First-principles data

formula; case; method; remark; result
Sn substitutional at the W site of freestanding single-layer 2H-WSe2; -; HSE06 hybrid DFT; "a lower bound, as the guest's own compounds aren't counted; not checked against measurements"; "uncharged-defect formation energy (W-rich, μ_Sn from bulk α-Sn) 4.57 eV; uncharged-defect formation energy (Se-rich, μ_Sn from bulk α-Sn) 2.62 eV"
α-cristobalite SiO2(101) with 4.9 Q³ silanols/nm²; "In atom (in C6H20InN3; bonded to 3 N, and to 2 O of the surface) of reacted In(NMe2)3 (turned into C6H20InN3 (with H2 from the slab, on O)), θ = 0.61 nm⁻²"; HSE06 ΔSCF on r2SCAN+rVV10 geometries; "its lab check passed, but had no case like this; its calibration, in a metal, may not carry over; other products may be lower"; In 3d5/2 XPS peak position on a binding-energy scale zeroed at the adsorbate-free surface's vacuum level and calibrated with one measured line 450.78 eV
amorphous phase of In-Ga-Zn-O with 1:1:2 cation stoichiometry; "Zn atom (bonded to 4 O; 2.41 Å from the defect) at an O vacancy (charge 0; the missing O was bonded to 2 Ga and 1 Zn; nearest metals Ga at 1.6 Å, Ga at 1.6 Å, Zn at 2.4 Å, Zn at 3.2 Å and Zn at 3.6 Å)"; r2SCAN meta-GGA; "such values missed their lab check; a learned potential made the glass"; "⁶⁷Zn NMR quadrupolar coupling parameter C_Q 35.2 MHz; electric-field-gradient (EFG) asymmetry η 0.13"
gas-phase reaction MgCp2 + HF → MgCpF + CpH; -; ωB97M(2)//PBE0-D3(BJ); "not checked against measurements; the reactants first form a complex; the barrier from the reactants' complex may be much higher"; ΔH^‡ at 298 K for one step, referenced to isolated reactants -19.6 kJ/mol
gas-phase dissociation IrCp(CO)2 → IrCp(CO) + CO; -; r2SCAN-D4//ωB97X-D3(BJ); "not checked against measurements; a ground state's spin is unsure"; 0 K bond dissociation energy 3.12 eV
wurtzite BeO; H–H complex (H_i–H_i), charge-state-specific ground-state geometry; HSE06 hybrid DFT; "the pair may not be bound; not checked against measurements"; "(0/-2) charge transition level above the VBM at -1.5% hydrostatic volume change 7.001 eV; (0/-2) charge transition level above the VBM at +1.5% hydrostatic volume change 6.851 eV; thermodynamic transition level ε(0/-2) relative to the valence band maximum under -2% biaxial strain in the (001) plane 7.037 eV; thermodynamic transition level ε(0/-2) relative to the valence band maximum under +2% biaxial strain in the (001) plane 6.682 eV; Fermi level above EV at which the stable charge state changes between 0 and -2, for the lowest-energy defect orientation at -1% strain under uniaxial stress along [100] 6.954 eV; Fermi level above EV at which the stable charge state changes between 0 and -2, for the lowest-energy defect orientation at +1% strain under uniaxial stress along [100] 6.881 eV"
the aqueous cleavage of the Si-Si bond of Si(SiH3)F2-SiH3 (a cluster model of silicon) by two HF; 3 further explicit waters, etchant at 1 mol/L, its parts already together, associative path; ωB97M-V/SMD//B3LYP-D4; "this method missed its lab check; the change with temperature is unreliable"; "largest free energy barrier at 80 °C measured from the reactants or any preceding minimum 100.0 kJ/mol; log10 of the Eyring rate constant per bond (s⁻¹) at 80 °C and 1 M preassociated etchant -1.9"
an O vacancy holding one H in amorphous In-Ga-Zn oxide (In:Ga:Zn = 1:3:2); mean over sites, Fermi level at the conduction band minimum, against ½O2 and ½H2; DD-PBE0; "a learned potential made the glass; not checked against measurements"; defect formation energy E^f[X^q] for q = +1 4.31 eV